We ran RPBE//r2SCAN+rVV10 on the etch step I(g) → I (on its neighbour Si), with the surface's Si-Si (the named bond) parted, and Si-H formed (the first reaction of I• near the Si-Si dimer bond of (*Si)2(*SiH)SiI) on dimer-reconstructed Si(100)-(2×1) surface with each dimer atom capped by one H (1.18 nm² surface cell) (remark: r2SCAN+rVV10 missed its lab check on barriers; a barrierless path may exist; another bond may react more easily; semilocal DFT tends to lower or remove radicals' barriers; the etchant has already bound at the start; the saddle covers only part of the step; the saddle may be that of another motion) and found that its transition-state energy relative to the final state, ETS − EFS is 0.40 eV. When an O vacancy near the interface of SiO2 on Ge(001) (0.5 Å into the amorphous SiO2 from interface 1, total charge 0, reaction: Si-Ge + H2 → Si-H + H-Ge) is calculated with HISS (remark: one path at one site in one model; an end point may not be fully relaxed; may include a change elsewhere in the stack; more than one step, with one saddle converged; not checked against measurements), the back-reaction barrier, Eb,rev is 1.91 eV. We ran RPBE//r2SCAN+rVV10 on the ligand transfer O* + PCl3 → O-PCl2* + Cl*, which hands Cl to a top Ti atom (originally bonded to 5 O) on (110) face of rutile TiO2 without adsorbates (1.15 nm² surface cell) (remark: not checked against measurements; a higher saddle may lie on the way; a lower path may exist; a spin crossing wasn't calculated; its electronic state is in doubt; other bonds change too; sensitive to the slab's thickness; the saddle covers only a later part of the step; the saddle covers only part of the step) and found that its transition-state energy relative to the final state, ETS − EFS is 0.60 eV. We ran HISS on O-vacancy defect near the interface of an amorphous La2O3 film on amorphous HfO2 (0.5 Å into the amorphous HfO2 from interface 1, total charge 0, reaction: the O vacancy + H2 → 2 H on its cations) (remark: one path at one site in one model; may include a change elsewhere in the stack; a lower spin state wasn't relaxed; not checked against measurements) and found that its back-reaction barrier, Eb,rev is 3.75 eV. We ran HISS on a Si dangling bond (backed by two Si and one Ge, a model of the Pb1 centre) near the interface of SiO2/Si0.75Ge0.25(001) strained to Si (1.0 Å into the Si0.75Ge0.25 from interface 1, total charge 0, reaction: Si-H + NH3 → Si-NH2 + H2) (remark: one path at one site in one model; the bonds that change differ from those named; an end point may not be fully relaxed; not checked against measurements) and found that its back-reaction barrier, Eb,rev is 1.83 eV. We ran r2SCAN+rVV10 on the etch step *Ga + *OH + HCl(g) + H2O(g) → *Ga-Cl + H2O(g) + H2O(g) (HCl turning OH into H2O, with H2O as the proton's relay) on GaAs(110), with one OH on each top Ga and one H on each top As (1.35 nm² cell) (remark: not checked against measurements; a higher saddle may lie on the way; a lower path may exist; the saddle covers only a later part of the step; the saddle covers only part of the step; the saddle may be that of another motion; the surface is metastable, as it has a lower form) and found that its activation energy of the reverse reaction, measured from the adsorbed products is 0.55 eV. We ran RPBE//r2SCAN+rVV10 on the reaction Si2H6(g) → Si2H5* + H* (dissociative adsorption; Si2H5 goes to the Ge atom and H to the B atom) at the two atoms of one dimer (bare Ge and bare B) on clean Ge(001)-(2×1) surface (2.56 nm² surface cell) (remark: r2SCAN+rVV10 missed its lab check on barriers; a barrierless path may exist; one fragment hasn't reached its own site; other bonds change too) and found that its reverse barrier height Eb,rev is 0.36 eV. When the etch step (*Ge)(*GeH)2Ge• + SF4(g) → (*Ge)(*GeH)2GeF + SF3(g) (the dangling bond taking F from SF4) on Ge(110) with a monolayer of H (one on each outermost Ge atom) (1.36 nm² surface cell) is calculated with HSE06-D3(BJ)//r2SCAN+rVV10 with a ωB97M-V cluster correction (remark: r2SCAN+rVV10 missed its lab check on barriers; its electronic state is in doubt; semilocal DFT tends to lower or remove radicals' barriers), the activation energy of the reverse reaction starting from the adsorbed products is 1.37 eV. When the ligand transfer F* + AlH(CH3)2 → H* + AlF(CH3)2, which hands H to a top Ga atom (originally bonded to 5 F) on fivefold site on the (01-12) surface of GaF3 (2.01 nm² surface cell) is calculated with r2SCAN+rVV10 (remark: this method missed its lab check on barriers; a barrierless path may exist; a higher saddle may lie on the way; a lower path may exist; the saddle covers only a later part of the step; the saddle covers only part of the step; the saddle may be that of another motion), the activation energy of the reverse reaction, measured from the adsorbed products is 0.45 eV. When an O vacancy near the interface of SiO2 on the polar faces of GaN (3.0 Å into the amorphous SiO2 from interface 1, the Ga face, (0001), of GaN against SiO2, total charge 0, reaction: among the atoms of Si-Si + a free H atom, a step that breaks Ga-O and forms Si-H) is calculated with HISS (remark: one path at one site in one model; a more direct path may be much lower; a doubtful saddle; no saddle lies above both ends; not checked against measurements), the back-reaction barrier, Eb,rev is 0.70 eV. When the ligand transfer O* + SOF2 → O-SOF* + F*, which hands F to a top Mg atom (originally bonded to 5 O) on clean MgO(100) surface (1.41 nm² surface cell) is calculated with HSE06-D3(BJ)//r2SCAN+rVV10 (remark: not checked against measurements; its electronic state is in doubt; other bonds change too; the saddle may be that of another motion), the transition-state energy relative to the final state, ETS − EFS is 0.78 eV. We ran HISS on an ordinary bond between two Si atoms near the boundary between SiO2 and Si0.5Ge0.5(001) epitaxially strained to Si (1.6 Å into the Si0.5Ge0.5 from interface 1, total charge 0, reaction: Si-Si + NH3 → Si-NH2 + H-Si) (remark: one path at one site in one model; the bonds that change differ from those named; an end point may not be fully relaxed; not checked against measurements) and found that its back-reaction barrier, Eb,rev is 1.91 eV.